NaHSeO4 [P21/c, monoclinic]
functional: PBE
remark: doubtful
harmonic mean of the directional hole effective masses: 7.455 mₑ

ordered MgS0.5Se0.5 [R-3m, rhombohedral], (11-20) in-plane biaxial strain of -2.4%
functional: PBEsol
harmonic mean of the directional hole effective masses: 0.395 mₑ
E(ε) − E(0): 10.76 meV/atom
mean in-plane normal stress in the tension-positive convention: -3.956 GPa

InGa2N3 [P63mc], -1.5% biaxial strain in the (0001) plane
functional: PBE+D3
harmonic mean of the directional hole effective masses: 0.259 mₑ

Ta2O5 [C2/m, monoclinic], (001) in-plane biaxial strain of -0.5%
functional: LDA
remark: doubtful
harmonic mean of the directional hole effective masses: 1.262 mₑ

NbVO5 [Cm, monoclinic]
functional: mBJ
harmonic mean of the directional hole effective masses: 2.584 mₑ

Al2GeSiO7 [Cm, monoclinic]
functional: PBE
remark: doubtful
harmonic mean of the directional hole effective masses: 1.957 mₑ

ordered ZnSn0.5Ge0.5O3 [C2/m, monoclinic], uniaxially strained by +1% along [001]
functional: r2SCAN
remark: doubtful
harmonic mean of the directional hole effective masses: 1.444 mₑ

Cs2PdF6 [Fm-3m], -2% uniaxial strain along [111]
functional: r2SCAN
remark: doubtful
harmonic mean of the directional hole effective masses: 5.180 mₑ

K3LiO2 [Pn-3m]
functional: r2SCAN
harmonic mean of the directional hole effective masses: 4.084 mₑ

K2MgHfO4 [C2/m], +2% uniaxial strain along [001]
functional: PBEsol
remark: doubtful
harmonic mean of the directional hole effective masses: 1.991 mₑ

Ge2SeTe, sheet
functional: r2SCAN+rVV10
harmonic mean of the directional hole effective masses: 0.141 mₑ

Pb2TiSnO6 [P4mm, tetragonal], (110) in-plane biaxial strain of +1.2%
functional: PBEsol
harmonic mean of the directional hole effective masses: 0.666 mₑ
E(ε) − E(0): 2.354 meV/atom
mean in-plane normal stress in the tension-positive convention: 2.665 GPa

Li2HfWO6 [R3, rhombohedral], sheared by +4.5% between the [0001] and [1-100] axes
functional: PBE
remark: doubtful
harmonic mean of the directional hole effective masses: 2.540 mₑ

Hf2ZrO6 [P-3m1]
functional: PBE
harmonic mean of the directional hole effective masses: 0.720 mₑ

hexagonal Gd2O3 [P-3m1]
functional: PBEsol
harmonic mean of the directional hole effective masses: 1.004 mₑ
max. atomic spin moment m_s: 6.778 μB

double perovskite Rb2AgSbCl6, (111) in-plane biaxial strain of +1.2%
functional: PBEsol
harmonic mean of the directional hole effective masses: 0.354 mₑ
E(ε) − E(0): 0.578 meV/atom
mean in-plane normal stress in the tension-positive convention: 0.380 GPa

ordered Sb2Se1.5Te1.5, 2D form, strained +3% along both in-plane axes
functional: r2SCAN
remark: doubtful
harmonic mean of the directional hole effective masses: 1.019 mₑ

Mg2TiSiO6 [R3, rhombohedral]
functional: LDA
harmonic mean of the directional hole effective masses: 1.673 mₑ
Hill-averaged shear modulus G_H: 107.3 GPa
E_Hill: 271.6 GPa
c11: 393.8 GPa
c12: 161.2 GPa

SnPtS2Se2, 2D form
functional: RPBE
harmonic mean of the directional hole effective masses: 0.442 mₑ

AlBN2 [Pmm2, orthorhombic]
functional: GLLB-SC
remark: doubtful
harmonic mean of the directional hole effective masses: 1.105 mₑ

ordered Mg0.5Cd0.5Te [R3m, rhombohedral], (0001) in-plane biaxial strain of +1.5%
functional: PBEsol
harmonic mean of the directional hole effective masses: 0.282 mₑ
E(ε) − E(0): 2.993 meV/atom
mean in-plane normal stress in the tension-positive convention: 0.993 GPa

CsKH6SnO6 [R3, rhombohedral], +3% (0001) biaxial strain, out-of-plane dimension fixed
functional: PBE
remark: doubtful
harmonic mean of the directional hole effective masses: 3.951 mₑ

vacancy-ordered double perovskite Rb2SnCl6 [Fm-3m], +3% uniaxial strain along [110]
functional: PBEsol
remark: doubtful
harmonic mean of the directional hole effective masses: 1.476 mₑ

elpasolite Cs2KInF6, sheared by +3% between the [110] and [001] axes
functional: mBJ
remark: doubtful
harmonic mean of the directional hole effective masses: 4.211 mₑ

Cd3AlGaSnO8 [Cm]
functional: PBE
remark: doubtful
harmonic mean of the directional hole effective masses: 2.552 mₑ

Hg2HfSe4 [I-4]
functional: RPBE
harmonic mean of the directional hole effective masses: 1.166 mₑ
Hill-averaged shear modulus G_H: 9.20 GPa
E_Hill: 23.38 GPa
c11: 27.45 GPa
c12: 14.56 GPa

ordered Ge0.5Si0.5O2 [P-6m2, hexagonal], pressurized to 2 GPa
functional: LAK
remark: doubtful
harmonic mean of the directional hole effective masses: 2.484 mₑ

Pb3SO6 [Cmcm, orthorhombic]
functional: r2SCAN+rVV10
remark: doubtful
harmonic mean of the directional hole effective masses: 4.034 mₑ

marcasite-type RuAs2, uniaxially strained by -0.75% along [010]
functional: PBE+SOC
remark: doubtful
harmonic mean of the directional hole effective masses: 0.185 mₑ

GeZrO3 [I4/m, tetragonal], pressurized to 0.5 GPa
functional: LDA
harmonic mean of the directional hole effective masses: 1.650 mₑ

TiGe3O8 [C2/m, monoclinic], +2% (010) biaxial strain, out-of-plane dimension fixed
functional: r2SCAN+rVV10
harmonic mean of the directional hole effective masses: 1.535 mₑ

BaSnZr2O6 [Pmm2], +1% biaxial strain in the (001) plane
functional: PBEsol
remark: doubtful
harmonic mean of the directional hole effective masses: 2.206 mₑ